Computed values

At the r2SCAN+rVV10//rev-vdW-DF2 level, SiI(CH3)3 adsorbed on Mo(110) (remark: the same calculation in rev-vdW-DF2 missed its lab check on binding energies) shows an adsorption Gibbs free energy ΔG_ads(T, p) at T = 200 °C and p = 10 Pa, harmonic approximation of -0.04 eV, an adsorption Gibbs free energy ΔG_ads(T, p) at T = 300 °C and p = 10 Pa, harmonic approximation of 0.21 eV and an adsorption Gibbs free energy ΔG_ads(T, p) at T = 400 °C and p = 10 Pa, harmonic approximation of 0.45 eV.